Computed values

1. gaseous TiCl3(hmds), name: (bis(trimethylsilyl)amido)trichlorotitanium: ωB97X-D3(BJ) maximum Cl-Ti-N angle 112 deg